Computed values

Ir(C2H4)2Cp adsorbed on Ir(211) precovered with 7.7 CO per nm², 1.82 nm² cell; r2SCAN+rVV10//rev-vdW-DF2 (remark: the same calculation in rev-vdW-DF2 missed its lab check on clean surfaces); formation energy (against Ir(C2H4)2Cp(g)): -2.34 eV
Si monovacancy near the interface between Al₂O₃ and Si(001), 3.0 Å into the Si from interface 2, the lower (001) face of Si against Al2O3, at a site bonded to 4 Si, Fermi level at the VBM of Si, against Si; hybrid DFT (HSE06) (remark: one site in one model; a broken-symmetry spin state; not checked against measurements); formation energy (charge 0): 4.30 eV
SiH3SiH2SiH2 adsorbed on Si-terminated CoSi2(111) precovered with 3.6 CO per nm², 1.12 nm² cell; r2SCAN+rVV10//rev-vdW-DF2 (remark: the same calculation in rev-vdW-DF2 missed its lab check on clean surfaces); formation energy (against SiH4(g) and H2(g)): -0.96 eV
OOH adsorbed on the Ru(0001) surface precovered with 11.8 × 10^14 O atoms/cm², simulation cell of 1.02 nm² in the surface plane; RPBE//rev-vdW-DF2 (remark: the same calculation in rev-vdW-DF2 missed its lab check on clean surfaces; an adsorbed state may be short-lived); formation energy (against H2O(g) and H2(g)): 4.15 eV